Computed values

crystal; case; theory; remark; result
clean Ru(0001) surface; "reaction Hf(NEtMe)4 → C12H31HfN4* + H* (by C-H scission; Hf(NEtMe)4 = tetrakis(ethylmethylamido)hafnium) at a full inhibitor layer of ethanol (bound by EtOH → C2H5O* + ½ H2; 5.7 per nm²), 1.57 nm² cell"; r2SCAN+rVV10; "not checked against measurements; an unconfirmed saddle; the inhibitors move aside, over an unknown barrier"; "transition-state energy (relative to the separated reactants) 1.08 eV; activation barrier (from the adsorbed state) 1.79 eV; shift of the transition-state energy by the inhibitor (inhibited less uninhibited surface, each at its best site) 4.54 eV"
amorphous SiO2 dried to 1.4 free OH per nm², with strained Si atoms exposed; "reaction O-H* + HfCl4 → O-HfCl3* + HCl at a full inhibitor layer of aniline (bound by aniline → C6H6N* + H*; 1.4 per nm²), less one molecule per cell,, 1.45 nm² cell"; r2SCAN+rVV10; "not checked against measurements; one patch of a glass that a learned potential made; the slab has a lower form"; "transition-state energy (relative to the separated reactants) -0.15 eV; activation barrier (from the adsorbed state) 1.30 eV; shift of the transition-state energy by the inhibitor (inhibited less uninhibited surface, each at its best site) 0.18 eV; reaction energy (from the separated reactants to the adsorbed products) -0.75 eV; reaction energy (from the separated reactants to the separated products) -0.16 eV"
amorphous Al2O3 with 7.2 OH per nm²; "reaction O-H* + MoF6 → O-MoF5* + HF at a full inhibitor layer of acetic acid (bound by AcOH + OH* → C2H3O2* + H2O; 5.4 per nm²), 1.11 nm² cell"; HSE06-D3(BJ)//r2SCAN+rVV10; "not checked against measurements; from a constrained structure, not a true saddle; one patch of a glass that a learned potential made; the constraint may raise the top; the reference layer relaxed to a lower form; the slab has a lower form; the true top may be higher"; "transition-state energy (relative to the separated reactants) 2.76 eV; activation barrier (from the adsorbed state) 3.14 eV; shift of the transition-state energy by the inhibitor (inhibited less uninhibited surface, each at its best site) 4.02 eV"
bare W(110); "reaction HfCl4 → HfCl3* + Cl* at a full inhibitor layer of dichlorodimethylsilane (bound by SiMe2Cl2 → SiC2H6* + 2 Cl*; 2.0 per nm²), less one molecule per cell,, 1.48 nm² cell"; optB88-vdW//r2SCAN+rVV10; "not checked against measurements; from a constrained structure, not a true saddle; the inhibitors move aside, over an unknown barrier"; "transition-state energy (relative to the separated reactants) -2.32 eV; activation barrier (from the adsorbed state) 0.37 eV; shift of the transition-state energy by the inhibitor (inhibited less uninhibited surface, each at its best site) 0.13 eV"
amorphous Si3N4 with 4.3 NH2 and 4.3 NH per nm²; "reaction N-H* + Hf(NEtMe)4 → N-Hf(NEtMe)3* + HNEtMe (Hf(NEtMe)4 = tetrakis(ethylmethylamido)hafnium) at a full inhibitor layer of acetylacetone (enol) (bound by Hacac + NH2* → C5H7O2* + NH3; 3.4 per nm²), 1.16 nm² cell"; ωB97M-V//r2SCAN+rVV10; "not checked against measurements; from a constrained structure, not a true saddle; its edge-sharing tetrahedra may be unusually reactive; one patch of a glass that a learned potential made; the slab has a lower form"; "transition-state energy (relative to the separated reactants) 6.61 eV; activation barrier (from the adsorbed state) 7.58 eV; shift of the transition-state energy by the inhibitor (inhibited less uninhibited surface, each at its best site) 7.42 eV"
a-HfO2 (6.7 OH/nm²); "reaction O-H* + Hf(NMe2)4 → O-Hf(NMe2)3* + HNMe2 (Hf(NMe2)4 = tetrakis(dimethylamido)hafnium) at a full inhibitor layer of pivalic acid (bound by tBuCOOH + OH* → C5H9O2* + H2O; 3.3 per nm²), 1.19 nm² cell"; r2SCAN+rVV10; "not checked against measurements; a surface atom is drawn up, over an unknown barrier; an unconfirmed saddle; one patch of a glass that a learned potential made"; "transition-state energy (relative to the separated reactants) 1.88 eV; activation barrier (from the adsorbed state) 2.52 eV; shift of the transition-state energy by the inhibitor (inhibited less uninhibited surface, each at its best site) 3.94 eV"
TiN(111):NH (one NH in each N site of the next layer to grow); reaction N-H* + MoCl5 → N-MoCl4* + HCl, 0.93 nm² cell; RPBE//r2SCAN+rVV10; "r2SCAN+rVV10 missed its lab check on barriers; a lower path may exist"; transition-state energy (relative to the separated reactants) 0.75 eV
bare Cu(111); "reaction Ru(EtCp)2 → C14H17Ru* + H* (by C-H scission; Ru(EtCp)2 = bis(ethylcyclopentadienyl)ruthenium) at a full inhibitor layer of pyridine (bound by pyridine → C5H4N* + ½ H2; 4.7 per nm²), less one molecule per cell,, 1.48 nm² cell"; optB88-vdW//r2SCAN+rVV10; "not checked against measurements; an unconfirmed saddle"; "transition-state energy (relative to the separated reactants) 1.14 eV; activation barrier (from the adsorbed state) 2.26 eV; shift of the transition-state energy by the inhibitor (inhibited less uninhibited surface, each at its best site) 0.96 eV"